## xenotime-type ScPO4, calculated at 600 K
r2SCAN results
third-order force as a percentage of the second-order force for classical thermal displacements: 18
% of heat-carrying phonon scattering from 4ph processes: 13
coherence contribution to lattice thermal conductivity in percent: 10

## Al7BN8 (#8), calculated at 600 K
r2SCAN results
third-order force as a percentage of the second-order force for classical thermal displacements: 16
% of heat-carrying phonon scattering from 4ph processes: 7

## NbCuO3F (#2), calculated at 300 K
r2SCAN results
third-order force as a percentage of the second-order force for classical thermal displacements: 15
% of heat-carrying phonon scattering from 4ph processes: 9
coherence contribution to lattice thermal conductivity in percent: 6

## TaFeNi2O6 (#146), calculated at 300 K
r²SCAN+U results
third-order force as a percentage of the second-order force for classical thermal displacements: 16
% of heat-carrying phonon scattering from 4ph processes: 4
coherence contribution to lattice thermal conductivity in percent: 4